First-principles data

rev-vdW-DF2 predicts that the reaction MoOBr2* → MoOBr* + Br* on Mo(111) (remark: this method missed its lab check; the saddle has no imaginary mode on a rigid slab) has an E_TS − E_IS, with the adsorbed reactant as initial state of 0.13 eV.

r²SCAN+rVV10//rev-vdW-DF2 predicts that the reaction Ru(CH3)Cp(CO)2* → Ru(CH2)Cp(CO)2* + H* on Ru(0001) (remark: the same calculation in rev-vdW-DF2 missed its lab check; it probably has a faster way to split) has an E_TS − E_IS, with the adsorbed reactant as initial state of 0.25 eV and an E_TS − E(gas-phase reactant) of -3.08 eV.